[DFT-PBE] Al4As3Sb in Cm: As–neighbour distance averaged over the 4 closest atoms = 2.503 Å
[DFT-PBEsol] GaAlAsP in I212121: As–neighbour distance averaged over the 4 closest atoms = 2.449 Å
[DFT-PBEsol] GaAl5As6 in Pm: As–neighbour distance averaged over the 4 closest atoms = 2.459 Å
[DFT-PBEsol] In5GaAsP2Sb3 in Pm: As–neighbour distance averaged over the 4 closest atoms = 2.644 Å, P–neighbour distance averaged over the 4 closest atoms = 2.570 Å
[DFT (r2SCAN)] ordered Ga0.375Al0.625As in Cm: As–neighbour distance averaged over the 4 closest atoms = 2.457 Å
[DFT-PBEsol] In4GaAsPSb3 in Cm: As–neighbour distance averaged over the 4 closest atoms = 2.645 Å, P–neighbour distance averaged over the 4 closest atoms = 2.537 Å
[DFT (r2SCAN)] ordered CdAs1.5P0.5 in C2: As–neighbour distance averaged over the 4 closest atoms = 2.569 Å, P–neighbour distance averaged over the 4 closest atoms = 2.473 Å
[DFT (r2SCAN)] InGa2AlAs4 in Cm: As–neighbour distance averaged over the 4 closest atoms = 2.505 Å
[DFT (r2SCAN)] ordered Ga0.25Al0.75As in Pm: As–neighbour distance averaged over the 4 closest atoms = 2.457 Å
[DFT-PBEsol] Ga4AlAs4Sb in Cm: As–neighbour distance averaged over the 4 closest atoms = 2.464 Å
[DFT-PBEsol] In6Ga6P9Sb2As in Pm: As–neighbour distance averaged over the 4 closest atoms = 2.553 Å, Sb–neighbour distance averaged over the 4 closest atoms = 2.674 Å
[DFT-PBE] In2Ga4PSb4As in Pm: As–neighbour distance averaged over the 4 closest atoms = 2.599 Å, Sb–neighbour distance averaged over the 4 closest atoms = 2.726 Å
[DFT (LDA)] In2GaAlSb3As in Pm: As–neighbour distance averaged over the 4 closest atoms = 2.586 Å, Sb–neighbour distance averaged over the 4 closest atoms = 2.704 Å
[DFT-PBE] InGa3Al2As6 in Cm: As–neighbour distance averaged over the 4 closest atoms = 2.520 Å
[DFT-PBEsol] In3Ga3As5P in Cm: As–neighbour distance averaged over the 4 closest atoms = 2.548 Å, P–neighbour distance averaged over the 4 closest atoms = 2.465 Å
[DFT-PBEsol] InGa4Al3SbAs7 in Pm: As–neighbour distance averaged over the 4 closest atoms = 2.488 Å, Sb–neighbour distance averaged over the 4 closest atoms = 2.617 Å
[DFT-PBE] In4GaAlAs2P4 in Cm: As–neighbour distance averaged over the 4 closest atoms = 2.569 Å, P–neighbour distance averaged over the 4 closest atoms = 2.538 Å
[DFT-PBE] In3Ga3As2P3Sb in Pm: As–neighbour distance averaged over the 4 closest atoms = 2.585 Å, P–neighbour distance averaged over the 4 closest atoms = 2.520 Å
[DFT-PBE] In4As2NSb in Pm: As–neighbour distance averaged over the 4 closest atoms = 2.675 Å, N–neighbour distance averaged over the 4 closest atoms = 2.289 Å
[DFT-PBEsol] In2Ga3AlSb5As in Cm: As–neighbour distance averaged over the 4 closest atoms = 2.560 Å, Sb–neighbour distance averaged over the 4 closest atoms = 2.704 Å
[DFT-PBEsol] Ga2AlAs3 in Cm: As–neighbour distance averaged over the 4 closest atoms = 2.455 Å
[DFT-PBE] Ga4Al2AsN3P2 in C2: As–neighbour distance averaged over the 4 closest atoms = 2.377 Å, N–neighbour distance averaged over the 4 closest atoms = 2.029 Å
[DFT-PBE] Ga4AlAs2PSb2 in Cm: As–neighbour distance averaged over the 4 closest atoms = 2.508 Å, P–neighbour distance averaged over the 4 closest atoms = 2.428 Å
[DFT-PBEsol] Al5InAs6 (aluminum indium arsenide) in Cm: As–neighbour distance averaged over the 4 closest atoms = 2.489 Å
[DFT-PBE] Al4As2PSb in Pm: As–neighbour distance averaged over the 4 closest atoms = 2.500 Å, P–neighbour distance averaged over the 4 closest atoms = 2.439 Å
[DFT-PBEsol] SiAs2O7 in P21/c: As–neighbour distance averaged over the 4 closest atoms = 1.702 Å
[DFT-PBE] Rb2Cd8AsP5 in P2/m: As–neighbour distance averaged over the 4 closest atoms = 2.840 Å, P–neighbour distance averaged over the 4 closest atoms = 2.637 Å
[DFT (r2SCAN)] GaB5As6 in Cm: As–neighbour distance averaged over the 4 closest atoms = 2.142 Å
[DFT-PBE] Al4AsPSb2 in Pm: As–neighbour distance averaged over the 4 closest atoms = 2.502 Å, P–neighbour distance averaged over the 4 closest atoms = 2.432 Å
[DFT (r2SCAN)] InAlAsP in Cm: As–neighbour distance averaged over the 4 closest atoms = 2.534 Å, P–neighbour distance averaged over the 4 closest atoms = 2.480 Å
[DFT-PBE] Ga4Al2P3As3 in Cm: As–neighbour distance averaged over the 4 closest atoms = 2.467 Å
[DFT-PBEsol] KCrAs2S7 in C2: As–neighbour distance averaged over the 4 closest atoms = 2.195 Å